Computed values

HISS gives TaZrCrMo3 (space group R3m) (remark: doubtful: the average over energy may be far from the value at the Fermi level itself, and can even change the other way) a density of states within about 0.2 eV of the Fermi level of 0.378 states/eV per atom.
r2SCAN gives Ag₂ZnSiS₂Se₂ (space group Fmm2, orthorhombic) a mean electron mass of 0.17 m_e.
Experiment gives unstrained ZnTe (zincblende, F-43m) a band gap of 2.3 eV. HSE06 predicts that ZnTe (space group F-43m) (+2.25% biaxial strain in the (111) plane) has a calculated smallest direct gap of 1.928 eV.
r2SCAN gives Mg₂AuIn (space group Cmmm, orthorhombic) a volume of 20 Å³/atom.